First-principles data

Within r²SCAN+SOC, Ag3PO4 (I-42m) (remark: The undoped crystal's own electrons and holes change the coefficient by 10 μV/K or more up to 10¹⁹ per cm³ at 600 K and up to 10²⁰ at 900 K, and the second set's often at heavier doping and lower temperature too. Those values, of which some even have their sign reversed, hang on the gap, and on giving electrons and holes the same relaxation time. r2SCAN usually makes a gap too narrow. HSE06 gives these bands a gap of 1.64 eV) is found to have an undoped thermopower at 300 K with ∇T along a of -344 uV/K, an undoped thermopower at 600 K with ∇T along a of -168 uV/K, an undoped thermopower at 900 K with ∇T along a of -125 uV/K, an undoped c-axis Seebeck coefficient at 300 K of -602 uV/K, an undoped c-axis Seebeck coefficient at 600 K of -357 uV/K and an undoped c-axis Seebeck coefficient at 900 K of -271 uV/K.